Computed values

formula	space group	theory	result
Fe2CoPd	P4/mmm, #123	EAM (force field)	elastic modulus C44 98.68 GPa
MgZn7S6Se2	P3m1	PET-OMat-S (machine-learned potential)	elastic modulus C44 24.51 GPa; ν_VRH 0.298